r2SCAN+rVV10 gives Ag₄Au₅Mn (space group P2/m) (remark: not the ground state) a total magnetic moment per atom of 0.44 μB/atom.
LDA+SOC predicts that B19 TiAu (space group Pmma) (at 10 GPa) (remark: doubtful) has a total magnetic moment per atom of 0.19 μB/atom.
LDA+SOC gives MgRh₂CoC (space group P4/mmm) a total magnetic moment per atom of 0.08 μB/atom.
mBEEF predicts that AgSmSe₂ (space group R3̄m) has a total magnetic moment per atom of 1.25 μB/atom.
DFT (r2SCAN) gives Ni₃Cu (space group Pmm2) a total magnetic moment per atom of 0.47 μB/atom.
DFT (LDA) predicts that BaSrYFeO₆ (space group F4̄3m) has a total magnetic moment per atom of 0.30 μB/atom.
rVV10 gives GeMnSe₄ (space group C2/m) a total magnetic moment per atom of 0.42 μB/atom.
PBEsol+SOC gives Sm₂BiO₂ (space group I4/mmm) a total magnetic moment per atom of 2.05 μB/atom.